{"formula": "GeH4 adsorbed on bare monoclinic ZrO2(-111)", "case": "coverage 0.75 per nm², intact", "xc": "r²SCAN+rVV10", "distortion energy of the surface on adsorption [eV]": 0.02, "E(adsorbate in adsorbed geometry) − E(relaxed free adsorbate) [eV]": 0.01, "interaction energy (E_int) of the distorted fragments, adsorbate and surface [eV]": -0.48, "non-local dispersion part of the adsorption energy [eV]": -0.21, "change in zero-point vibrational energy on adsorption [eV]": 0.05, "harmonic wavenumber of the highest-frequency adsorbate mode [cm^-1]": 2199}
{"formula": "an isolated pair of neutral V and Cs atoms", "case": "lowest electronic state found, positive if the Cs end is positive", "xc": "scalar-relativistic r²SCAN", "net electric dipole at a pair distance of 0.3 Å [D]": 2.03, "net electric dipole at a pair distance of 0.35 Å [D]": 0.16, "net electric dipole at a pair distance of 0.4 Å [D]": -2.08, "net electric dipole at a pair distance of 0.45 Å [D]": -1.88, "net electric dipole at a pair distance of 0.5 Å [D]": -1.74, "net electric dipole at a pair distance of 0.6 Å [D]": -1.83}
{"formula": "aqueous-phase silicon–oxygen bond scission by HF₂⁻ in silicon oxynitride modeled as the Si(NHSiH₃)(OSiH₃)(OH)-OSiH₃ cluster", "case": "microsolvated by 3 extra waters, 1 mol/L etchant, associative route", "xc": "ωB97M-V/SMD//B3LYP-D4", "remark": "this method missed its lab check", "electronic energy of the reactant complex relative to the isolated reactants [kJ/mol]": -47.0, "electronic energy ΔE of the first TS (formation of the silicon-fluorine bond) with the isolated reactants as zero [kJ/mol]": -31.5, "electronic energy change from the separated reactants to the first intermediate (adduct) [kJ/mol]": -54.3, "electronic energy of the addition intermediate Int2 relative to the separated-reactant asymptote [kJ/mol]": -43.8, "electronic energy change from the separated reactants to transition state 3 (Si-O bond dissociation) [kJ/mol]": -38.7, "ΔEel(separated reactants → product complex) [kJ/mol]": -52.4}
{"formula": "B19 CdAu", "sg": "Pmma, orthorhombic", "xc": "TASK", "remark": "not checked against measurements", "Fermi surface area (both spin channels included) [Å⁻²]": 32.9, "vF (Fermi-surface average) [×10⁵ m/s]": 16.1, "density of states at the Fermi level [states/(eV atom)]": 0.243}
{"formula": "gas-phase reaction TeCl(OH) → TeCl + OH", "xc": "r²SCAN-D4//PBE0-D3(BJ)", "remark": "not checked against measurements; spin-orbit coupling is treated only roughly", "reaction enthalpy for bond cleavage at 298 K [kJ/mol]": 260.5}
{"formula": "borophosphosilicate glass with three B and two P to 14 Si (modelled as Si28B6P4O75)", "case": "reaction P-O + H2O → P-OH + H-O of one molecule with one P-O bond, lowest found in a search over such bonds", "xc": "rev-vdW-DF2 on r²SCAN+rVV10 geometries", "remark": "the same calculation in r2SCAN+rVV10 missed its lab check on reaction energies; the glass is a bond-switching model", "E(product) − E(empty glass) − E(free molecule) [eV]": -0.67}
{"formula": "Mo replacing Si at a (110) twin boundary in NiSi (MnP-type)", "case": "2.94 solute atoms/nm²", "xc": "r²SCAN", "d_min(Mo-Si) [Å]": 2.38, "d_min(Mo-Ni) [Å]": 2.48, "QTAIM (Bader) atomic charge of the Mo solute [e]": 0.57, "extra boundary-normal displacement of the grains compared with the clean boundary (positive = expansion) [Å]": 0.11}
{"formula": "gas-phase reaction Al(CH3CH(CH2)CH3)2(MeCp) → Al(CH3CH(CH2)CH3)2 + MeCp", "xc": "PBE0-D3(BJ)", "remark": "not checked against measurements", "ΔH_rxn at 298 K [kJ/mol]": 322.4, "molar reaction entropy at 298 K, 1 bar [J/(mol K)]": 201}